First-principles data

With DFT (PBEsol), we obtain for CsKAgInCl6 (#129) an electron band mass of 0.26 m₀. Calculations on GeSi2 (#12) (uniaxial strain ε = -3% along [100]) with r2SCAN meta-GGA yield an electron band mass of 0.28 m₀. Calculations on Sc3TaO7 (#20) ((010)-plane biaxial strain: +1.6%) with DFT (PBE) yield an electron band mass of 1.45 m₀. With AM05, we obtain for rock-salt rubidium bromide an electron band mass of 0.39 m₀. With DFT (PBE), we obtain for Zn3InScO6 (R3m) an electron band mass of 0.22 m₀. Calculations on WSTe (R3m) (at 1 GPa) with DFT-LDA yield an electron band mass of 0.41 m₀. Calculations on InAl5P6 (Pmm2) (on the lattice of InAl5As6) with DFT (PBE) yield an electron band mass of 0.35 m₀. With r2SCAN meta-GGA, we obtain for BaCaW2O8 (#82) (at 5 GPa) (remark: doubtful) an electron band mass of 2.13 m₀.